DFT results

Task: estimate the r2SCAN+rVV10 result for a slab model of the orthorhombic Pca21 HfO2 (111) surface (free-standing, 4 cation layers) (polarization along c, 1 OH⁻ adsorbed on the positive surface and 1 H⁺ on the negative surface per 45 Å² cell) (remark: not checked against measurements).
Answer: mean bond length ⟨d⟩ between OH and its 2 cation neighbours on the face with positive bound charge 2.25 Å and average net Bader charge of 2-fold cation-coordinated OH at the positive polar surface -0.69 e

Task: estimate the r2SCAN+rVV10 result for a free-standing (111) film of 5 cation layers cut from polar orthorhombic (Pca21) Hf0.5Zr0.5O2 (polar axis c, Hf and Zr in alternate planes, with 1 × (F⁻ added on the positive face and H⁺ added on the negative face) per 45 Å² cell) (remark: not checked against measurements).
Answer: mean metal–OH distance for OH bonded to 2 metal atoms at the negative polar face 2.20 Å and ⟨q_Bader⟩ for OH coordinated by 2 cations on the negative polar face -0.71 e

Q: What does r2SCAN+rVV10 give for a slab model of the orthorhombic Pca21 ZrO2 (111) surface (free-standing, 5 cation layers) (polar axis along c, under -1.5% biaxial strain, 1 OH⁻ adsorbed on the positive surface and 1 H⁺ on the negative surface per 44 Å² cell) (remark: not checked against measurements)?
A: The mean metal–OH distance for OH bonded to 2 metal atoms at the negative polar face is 2.20 Å and the ⟨q_Bader⟩ for OH coordinated by 2 cations on the negative polar face is -0.71 e.